Calculated properties

| crystal | case | theory | Ga-N Wiberg bond order (bond to the leaving group) |
|---|---|---|---|
| second intermediate in the aqueous cleavage of the Ga-N bond of Ga(OH)2(H2O)-NHGa(OH)2(H2O) (a cluster model of GaN) by oxalic acid | 3 further explicit waters, etchant at 1 mol/L, a path on which the metal first binds the new group; at this point: with the bond whole and a new group other than water on the metal | ωB97M-V/SMD//B3LYP-D4 | 0.50 |